Simulation summary

r2SCAN predicts that Zr2InC MAX phase [P63/mmc] (+3% biaxial strain in the (0001) plane, other dimensions held) has a mean distance to the closest neighbouring atom of 2.566 Å, a shortest Zr–neighbor distance in the first coordination shell of 2.344 Å and a longest Zr–neighbour distance in the first coordination sphere of 2.344 Å.
PBE gives Sr$_{2}$Co$_{5}$Cd$_{5}$ [P$\bar{6}$m2, No. 187] (at the lattice parameters of Sr$_{2}$Pt$_{5}$Cd$_{5}$) a mean distance to the closest neighbouring atom of 2.667 Å and an average Co-site bond length (first coordination sphere) of 2.726 Å.
PBE predicts that HfZr$_{2}$SiO$_{8}$ [I$\bar{4}$, No. 82] (+4.5% [001]/[100] shear strain) has a mean distance to the closest neighbouring atom of 1.890 Å, a shortest Hf–neighbor distance in the first coordination shell of 2.016 Å and a longest Hf–neighbour distance in the first coordination sphere of 2.045 Å.
rev-vdW-DF2 predicts that ScB$_{2}$N$_{3}$ [C2/m, No. 12] (at the lattice parameters of AlB$_{2}$N$_{3}$) has a mean distance to the closest neighbouring atom of 1.592 Å and an average nearest-neighbor distance at the 3-coordinate Sc site of 2.240 Å.
PBE predicts that Pt$_{3}$NiAl$_{4}$ [R3, No. 146] (under uniaxial strain of +3% in the [11$\bar{2}$0] direction, other dimensions fixed) has a mean distance to the closest neighbouring atom of 2.554 Å, a shortest Pt–neighbor distance in the first coordination shell of 2.536 Å and a longest Pt–neighbour distance in the first coordination sphere of 3.144 Å.
PBEsol gives FeCo$_{2}$Pt [P2/m, No. 10] (+3.38% [010]/[100] shear strain) a mean distance to the closest neighbouring atom of 2.526 Å, a shortest Co–neighbor distance in the first coordination shell of 2.526 Å and a longest Co–neighbour distance in the first coordination sphere of 2.611 Å.
r2SCAN gives InAl$_{2}$Sb$_{3}$ [P3m1, No. 156] (at the lattice parameters of InGa$_{2}$Sb$_{3}$) a mean distance to the closest neighbouring atom of 2.696 Å and an average nearest-neighbor distance at the 4-coordinate Al site of 2.691 Å.
rev-vdW-DF2 gives AlAsNP [P3m1, No. 156] (at the lattice parameters of AlSbNP) a mean distance to the closest neighbouring atom of 2.139 Å and an average nearest-neighbor distance at the 3-coordinate As site of 2.355 Å.
r2SCAN predicts that YbSi [Cmcm, No. 63] (under uniaxial strain of +1.6% in the [100] direction, other dimensions fixed) has a mean distance to the closest neighbouring atom of 2.752 Å, a shortest Si–neighbor distance in the first coordination shell of 2.428 Å and a longest Si–neighbour distance in the first coordination sphere of 2.428 Å.
PBE+D3(BJ) predicts that SnGeSb$_{4}$Te$_{8}$ [Cm, No. 8] (-1.5% biaxial strain in (100), no Poisson relaxation) has a mean distance to the closest neighbouring atom of 2.962 Å, a shortest Sn–neighbor distance in the first coordination shell of 2.957 Å and a longest Sn–neighbour distance in the first coordination sphere of 3.248 Å.
r2SCAN gives C16 Zr$_{2}$Ni (+3% biaxial strain in (100), no Poisson relaxation) a mean distance to the closest neighbouring atom of 2.747 Å, a shortest Ni–neighbor distance in the first coordination shell of 2.701 Å and a longest Ni–neighbour distance in the first coordination sphere of 2.825 Å.
PBEsol predicts that cubic LaAlO$_{3}$ (+2% biaxial strain in (111), no Poisson relaxation) has a mean distance to the closest neighbouring atom of 2.066 Å, a shortest O–neighbor distance in the first coordination shell of 1.911 Å and a longest O–neighbour distance in the first coordination sphere of 1.911 Å.
PBE gives a freestanding sheet of GeSe (biaxial in-plane strain ε = +1.5%) a mean distance to the closest neighbouring atom of 2.536 Å, a thickness between the outermost atoms of 2.561 Å, a shortest Se–neighbor distance in the first coordination shell of 2.536 Å and a longest Se–neighbour distance in the first coordination sphere of 2.674 Å.
PBEsol gives GeSi$_{2}$O$_{6}$ [C222, No. 21] (+3% biaxial strain in (001), no Poisson relaxation) a mean distance to the closest neighbouring atom of 1.652 Å, a shortest O–neighbor distance in the first coordination shell of 1.639 Å and a longest O–neighbour distance in the first coordination sphere of 1.753 Å.
PBE predicts that tetragonal Zn$_{3}$P$_{2}$ (+1.6% biaxial strain in (001), no Poisson relaxation) has a mean distance to the closest neighbouring atom of 2.381 Å, a shortest Zn–neighbor distance in the first coordination shell of 2.353 Å and a longest Zn–neighbour distance in the first coordination sphere of 2.666 Å.
PBE predicts that hexagonal-diamond Ge [P63/mmc] (-3% biaxial strain in the (0001) plane, other dimensions held) has a mean distance to the closest neighbouring atom of 2.437 Å, a shortest Ge–neighbor distance in the first coordination shell of 2.437 Å and a longest Ge–neighbour distance in the first coordination sphere of 2.479 Å.
PBE predicts that Pb$_{2}$RuNbO$_{6}$ [P4/mmm, No. 123] (at the lattice parameters of Ba$_{2}$RuNbO$_{6}$) has a mean distance to the closest neighbouring atom of 2.166 Å and an average nearest-neighbor distance at the 12-coordinate Pb site of 2.893 Å.
PBEsol predicts that ordered ZnS$_{0.5}$Se$_{0.5}$ [P3m1, No. 156] (under uniaxial strain of +1% in the [0001] direction, other dimensions fixed) has a mean distance to the closest neighbouring atom of 2.372 Å, a shortest S–neighbor distance in the first coordination shell of 2.328 Å and a longest S–neighbour distance in the first coordination sphere of 2.364 Å.
PBE predicts that Bi3AsO7 [P-1] (+1% biaxial strain in the (001) plane, other dimensions held) has a mean distance to the closest neighbouring atom of 2.010 Å, a shortest As–neighbor distance in the first coordination shell of 1.843 Å and a longest As–neighbour distance in the first coordination sphere of 1.989 Å.
PBEsol gives MgCd$_{2}$ZnS$_{4}$ [P3m1, No. 156] (+1.5% biaxial strain in (0001), no Poisson relaxation) a mean distance to the closest neighbouring atom of 2.441 Å, a shortest S–neighbor distance in the first coordination shell of 2.335 Å and a longest S–neighbour distance in the first coordination sphere of 2.541 Å.
PBEsol predicts that MnFe$_{3}$N [P4/mmm, No. 123] (+2.25% [001]/[110] shear strain) has a mean distance to the closest neighbouring atom of 2.009 Å, a shortest Mn–neighbor distance in the first coordination shell of 1.831 Å and a longest Mn–neighbour distance in the first coordination sphere of 1.831 Å.
PBE predicts that YbZnS$_{2}$ [R$\bar{3}$m, No. 166] (at the lattice parameters of EuZnS$_{2}$) has a mean distance to the closest neighbouring atom of 2.716 Å and an average nearest-neighbor distance at the 6-coordinate Yb site of 2.845 Å.
PBE predicts that a sheet of TiSe2 (-0.5% biaxial strain in its plane) has a mean distance to the closest neighbouring atom of 2.562 Å, a thickness between the outermost atoms of 3.118 Å, a shortest Ti–neighbor distance in the first coordination shell of 2.562 Å and a longest Ti–neighbour distance in the first coordination sphere of 2.562 Å.
LDA predicts that AuGaTe$_{2}$ [P3m1, No. 156] (+2% biaxial strain in (0001), no Poisson relaxation) has a mean distance to the closest neighbouring atom of 2.669 Å, a shortest Te–neighbor distance in the first coordination shell of 2.619 Å and a longest Te–neighbour distance in the first coordination sphere of 2.815 Å.
r2SCAN predicts that HfZrO4 [I-4m2] (+4.5% shear strain between [110] and [001]) has a mean distance to the closest neighbouring atom of 2.065 Å, a shortest Hf–neighbor distance in the first coordination shell of 2.061 Å and a longest Hf–neighbour distance in the first coordination sphere of 2.128 Å.
PBEsol gives ordered GaAs$_{0.75}$Sb$_{0.25}$ [Cm, No. 8] (at the lattice parameters of In$_{4}$As$_{3}$Sb) a mean distance to the closest neighbouring atom of 2.641 Å and an average nearest-neighbor distance at the 4-coordinate Ga site of 2.686 Å.
PBEsol gives HfZrTi$_{2}$O$_{8}$ [Pm, No. 6] (+1.5% [001]/[010] shear strain) a mean distance to the closest neighbouring atom of 1.884 Å, a shortest Ti–neighbor distance in the first coordination shell of 1.791 Å and a longest Ti–neighbour distance in the first coordination sphere of 1.998 Å.
PBE predicts that PtNiGe$_{2}$ [Pmn2$_{1}$, No. 31] (under uniaxial strain of +3% in the [001] direction, other dimensions fixed) has a mean distance to the closest neighbouring atom of 2.471 Å, a shortest Ge–neighbor distance in the first coordination shell of 2.455 Å and a longest Ge–neighbour distance in the first coordination sphere of 2.712 Å.
PBEsol gives MgScSe2I [I-4m2] (+1.5% shear strain between [001] and [100]) a mean distance to the closest neighbouring atom of 2.648 Å, a shortest I–neighbor distance in the first coordination shell of 3.008 Å and a longest I–neighbour distance in the first coordination sphere of 3.018 Å.
r2SCAN gives HfMo$_{2}$N$_{3}$ [C2/m, No. 12] (under uniaxial strain of +1.6% in the [010] direction, other dimensions fixed) a mean distance to the closest neighbouring atom of 2.194 Å, a shortest Hf–neighbor distance in the first coordination shell of 2.189 Å and a longest Hf–neighbour distance in the first coordination sphere of 2.287 Å.
PBEsol gives Ga$_{4}$Al$_{2}$PAs$_{5}$ [Cm, No. 8] (+3% biaxial strain in (100), no Poisson relaxation) a mean distance to the closest neighbouring atom of 2.458 Å, a shortest Al–neighbor distance in the first coordination shell of 2.401 Å and a longest Al–neighbour distance in the first coordination sphere of 2.511 Å.
PBE predicts that MnB$_{2}$ [P6/mmm, No. 191] (+6.75% [11$\bar{2}$0]/[0001] shear strain) (remark: not the ground state) has a mean distance to the closest neighbouring atom of 1.881 Å, a shortest B–neighbor distance in the first coordination shell of 1.723 Å and a longest B–neighbour distance in the first coordination sphere of 1.725 Å.